First-principles data

MnScThO₅ in Pc was studied in r²SCAN+U (remark: the magnetic order is undecided), where its largest local moment equals 3.37 μ_B, its saturation magnetic polarisation Js equals 0.47 T and its energy by which FM order is favored over the best competing order equals 0.0 meV per magnetic atom.

Within r2SCAN, Ti₂RuSi in Cm is found to have a largest local moment of 0.22 μ_B, a saturation magnetic polarisation Js of 0.01 T and a magnitude of the spin polarisation of the Fermi-level density of states of 2 %.

Fe₂Co₂B in Pmmn was studied in r2SCAN (remark: the magnetic order is undecided), where its largest local moment equals 3.11 μ_B, its saturation magnetic polarisation Js equals 1.72 T, its magnitude of the spin polarisation of the Fermi-level density of states equals 9 % and its energy by which FM order is favored over the best competing order equals -1 meV per magnetic atom. Experimentally, Fe2Co2B (amorphous) has a saturation magnetisation of 1.499 T.

Cm₂ZrO₅ in C2/c was studied in r2SCAN, where its largest local moment equals 6.28 μ_B, its saturation magnetic polarisation Js equals 0.00 T and its energy by which FM order is favored over the best competing order equals -14 meV per magnetic atom.

Within r2SCAN, Ti2Cr3Ge4 in Pnma is found to have a largest local moment of 2.83 μ_B, a saturation magnetic polarisation Js of 0.00 T, a magnitude of the spin polarisation of the Fermi-level density of states of 0.00 % and an energy by which FM order is favored over the best competing order of -81 meV per magnetic atom.

MnCoGe2 in C2/m was studied in r2SCAN, where its largest local moment equals 3.12 μ_B, its saturation magnetic polarisation Js equals 0.00 T, its magnitude of the spin polarisation of the Fermi-level density of states equals 0.00 % and its energy by which FM order is favored over the best competing order equals -10 meV per magnetic atom.

Within r2SCAN, K₃Na₂Sr₃Nb₄Mo₄O₂₄ in C2 (remark: the magnetic order is undecided) is found to have a largest local moment of 0.62 μ_B, a saturation magnetic polarisation Js of 0.03 T and a magnitude of the spin polarisation of the Fermi-level density of states of 10 %.

Within r2SCAN, ZnPdScF₇ in P1̄ is found to have a largest local moment of 1.36 μ_B, a saturation magnetic polarisation Js of 0.00 T and an energy by which FM order is favored over the best competing order of -68 meV per magnetic atom.

Within r2SCAN, Rb₆Ti₇Te₁₄ in R3̄ (remark: the magnetic order is undecided) is found to have a largest local moment of 0.92 μ_B, a saturation magnetic polarisation Js of 0.08 T, a magnitude of the spin polarisation of the Fermi-level density of states of 100 % and an energy by which FM order is favored over the best competing order of 0.0 meV per magnetic atom.

RuAu₃P₃ in P2₁/m was studied in r²SCAN+rVV10, where its largest local moment equals 0.41 μ_B, its saturation magnetic polarisation Js equals 0.00 T and its magnitude of the spin polarisation of the Fermi-level density of states equals 0.00 %.

Within r²SCAN+U, SrMn(CO₃)₂ in P2₁ is found to have a largest local moment of 4.32 μ_B, a saturation magnetic polarisation Js of 0.00 T and an energy by which FM order is favored over the best competing order of -7 meV per magnetic atom.

CoPd5Bi4Se4 in C2 was studied in r2SCAN (remark: the magnetic order is undecided), where its largest local moment equals 1.24 μ_B, its saturation magnetic polarisation Js equals 0.00 T, its magnitude of the spin polarisation of the Fermi-level density of states equals 0.00 % and its energy by which FM order is favored over the best competing order equals -3 meV per magnetic atom.

Mn₃RuIr₂Si₃ in Amm2 was studied in r2SCAN, where its largest local moment equals 3.78 μ_B, its saturation magnetic polarisation Js equals 1.16 T, its magnitude of the spin polarisation of the Fermi-level density of states equals 6 % and its energy by which FM order is favored over the best competing order equals 48 meV per magnetic atom.

NbNi₃Se₅ in P2₁/m was studied in r²SCAN+rVV10, where its largest local moment equals 0.76 μ_B, its saturation magnetic polarisation Js equals 0.00 T, its magnitude of the spin polarisation of the Fermi-level density of states equals 0.00 % and its energy by which FM order is favored over the best competing order equals -7 meV per magnetic atom.

Within r2SCAN, FeCoAl3 in P4/mmm is found to have a largest local moment of 2.32 μ_B, a saturation magnetic polarisation Js of 0.00 T, a magnitude of the spin polarisation of the Fermi-level density of states of 0.00 % and an energy by which FM order is favored over the best competing order of -9 meV per magnetic atom.

Ga₂RuO₆ in P2₁/c was studied in r2SCAN, where its largest local moment equals 0.82 μ_B, its saturation magnetic polarisation Js equals 0.00 T and its energy by which FM order is favored over the best competing order equals -13 meV per magnetic atom.

Within r²SCAN+U, VO in C2/m is found to have a largest local moment of 1.82 μ_B, a saturation magnetic polarisation Js of 0.00 T, a magnitude of the spin polarisation of the Fermi-level density of states of 0.00 % and an energy by which FM order is favored over the best competing order of -287 meV per magnetic atom.

Within r2SCAN, BaVC in P4₂/mmc is found to have a largest local moment of 1.87 μ_B, a saturation magnetic polarisation Js of 0.00 T, a magnitude of the spin polarisation of the Fermi-level density of states of 0.00 % and an energy by which FM order is favored over the best competing order of -168 meV per magnetic atom.

Li2Ba4MgIrO6F6 in I4/mmm was studied in r²SCAN+rVV10, where its largest local moment equals 1.10 μ_B, its saturation magnetic polarisation Js equals 0.00 T and its energy by which FM order is favored over the best competing order equals -49 meV per magnetic atom.

Within r2SCAN, Zr₂Nb₅WFe₁₁ in P6̄m2 (remark: the magnetic order is undecided) is found to have a largest local moment of 2.61 μ_B, a saturation magnetic polarisation Js of 0.94 T, a magnitude of the spin polarisation of the Fermi-level density of states of 5 % and an energy by which FM order is favored over the best competing order of 0.0 meV per magnetic atom.

rhombohedral Y₂Fe₁₇N₃ was studied in r2SCAN, where its largest local moment equals 3.01 μ_B, its saturation magnetic polarisation Js equals 1.88 T, its magnitude of the spin polarisation of the Fermi-level density of states equals 10 % and its energy by which FM order is favored over the best competing order equals 158 meV per magnetic atom. Experimentally, Y2Fe17N3 (phase not stated) has a saturation magnetisation of 1.46 T (298 K, spontaneous magnetic polarisation Js).

Within r2SCAN, WFeSi₂ in P2₁ (remark: the magnetic order is undecided) is found to have a largest local moment of 1.49 μ_B, a saturation magnetic polarisation Js of 0.20 T and a magnitude of the spin polarisation of the Fermi-level density of states of 40 %.

TiCu4As2P2 in I4/mmm was studied in r²SCAN+rVV10 (remark: the magnetic order is undecided), where its largest local moment equals 0.32 μ_B, its saturation magnetic polarisation Js equals 0.00 T, its magnitude of the spin polarisation of the Fermi-level density of states equals 0.00 % and its energy by which FM order is favored over the best competing order equals -3 meV per magnetic atom.

Ti₃Fe₃N in Fd3̄m was studied in BEEF-vdW, where its largest local moment equals 2.10 μ_B, its saturation magnetic polarisation Js equals 0.56 T, its magnitude of the spin polarisation of the Fermi-level density of states equals 38 % and its energy by which FM order is favored over the best competing order equals 93 meV per magnetic atom.

Within r²SCAN+rVV10, LaMg₂MnGaP₄ in P3 is found to have a largest local moment of 3.87 μ_B, a saturation magnetic polarisation Js of 0.00 T and an energy by which FM order is favored over the best competing order of -350 meV per magnetic atom.

ScCrF₅ in C2/c was studied in r²SCAN+U (remark: the magnetic order is undecided), where its largest local moment equals 3.05 μ_B, its saturation magnetic polarisation Js equals 0.45 T and its energy by which FM order is favored over the best competing order equals 0.0 meV per magnetic atom.

GeV₂S₇ in P1 was studied in r²SCAN+rVV10 (remark: the magnetic order is undecided), where its largest local moment equals 0.91 μ_B, its saturation magnetic polarisation Js equals 0.11 T and its energy by which FM order is favored over the best competing order equals 0.0 meV per magnetic atom.

Within r2SCAN, SrFeAsO in P4/nmm is found to have a largest local moment of 2.44 μ_B, a saturation magnetic polarisation Js of 0.00 T, a magnitude of the spin polarisation of the Fermi-level density of states of 0.00 % and an energy by which FM order is favored over the best competing order of -79 meV per magnetic atom.

scandium monoboride (ScB) in P6̄m2 was studied in r2SCAN (remark: the magnetic order is undecided), where its largest local moment equals 0.46 μ_B, its saturation magnetic polarisation Js equals 0.14 T, its magnitude of the spin polarisation of the Fermi-level density of states equals 8 % and its energy by which FM order is favored over the best competing order equals 1 meV per magnetic atom.

Within r2SCAN, Ca₂FeNbO₆ in P2₁/c is found to have a largest local moment of 3.92 μ_B, a saturation magnetic polarisation Js of 0.00 T and an energy by which FM order is favored over the best competing order of -30 meV per magnetic atom.

Within r2SCAN, Co6Ni2B in P4/mmm is found to have a largest local moment of 2.13 μ_B, a saturation magnetic polarisation Js of 1.37 T, a magnitude of the spin polarisation of the Fermi-level density of states of 51 % and an energy by which FM order is favored over the best competing order of 16 meV per magnetic atom.

CaAl2TaS6 in P2/m was studied in r2SCAN, where its largest local moment equals 0.38 μ_B, its saturation magnetic polarisation Js equals 0.00 T and its energy by which FM order is favored over the best competing order equals -13 meV per magnetic atom.